With DFT (PBE), we obtain for Ag2Cu3NiSn2 (Pm) (-3% biaxial strain in the (100) plane) a lattice constant a of 5.113 Å, a lattice constant b of 4.332 Å, a lattice constant c of 5.706 Å, a density of 9.234 g/cm³, a mean distance to the nearest neighbour of 2.669 Å and a shortest distance from Sn to its first shell of neighbours of 2.693 Å.